Calculations on SiHCl₃ on Si(100)-(2×1) bearing an OH–H pair on every dimer in the same-side (non-alternating) arrangement along the row (associative (non-dissociative) adsorption at 0.85 nm⁻²) with rev-vdW-DF2//r2SCAN+rVV10 (remark: not checked against measurements; at best metastable, as a reacted form is lower in r2SCAN+rVV10) yield an electronic adsorption energy ΔE_ads, exothermic negative of -0.40 eV.
With RPBE-D3//r2SCAN+rVV10, we obtain for SF4 adsorbed on hydroxylated α-Al2O3(0001), with 15.3 bridging OH per nm² (coverage 0.73 per nm², intact) (remark: not checked against measurements) an electronic adsorption energy ΔE_ads, exothermic negative of -0.71 eV.
With rev-vdW-DF2//r2SCAN+rVV10, we obtain for MeCHO adsorbed on amorphous SiO2 with 4.1 Si-CH3 per nm² (associative (non-dissociative) adsorption at 0.69 nm⁻²) (remark: not checked against measurements; one small patch, and a learned potential made the glass; at best metastable, as a reacted form is lower in r2SCAN+rVV10) an electronic adsorption energy ΔE_ads, exothermic negative of -0.45 eV.
With RPBE-D3//r2SCAN+rVV10, we obtain for AlCl₃ on aminated m-HfO₂(001) (3.8 bridging NH₂ and 3.8 bridging OH per nm²) (associative (non-dissociative) adsorption at 0.95 nm⁻²) (remark: not checked against measurements; counts from the monomer, though the vapour can be largely dimers; the surface is metastable, as it has a lower form) an electronic adsorption energy ΔE_ads, exothermic negative of -2.18 eV.